Computed values

- monoclinic RuPt2RhNi2 (C2, No. 5): GGA-PBE (remark: doubtful: it includes the strain energy of another functional's geometry) mixing energy relative to RuRh3Ni2 and RuPt3Ni2 in the C2/m structure -7.289 meV per atom